a 2-atom Zn cluster on bare rutile TiO2(110), lowest heaped or upright form | r2SCAN+rVV10 (remark: depends on the slab's thickness) | minimum Zn–Zn distance within the cluster: 2.43 angstrom | shortest adsorbate–O(surface) distance: 2.01 angstrom | total Bader charge of the cluster: 0.89 e | m_s of the cluster (Hirshfeld, net): 0.7 μ_B | energy to detach the cluster from the support with its shape held frozen (positive if bound): 1.27 eV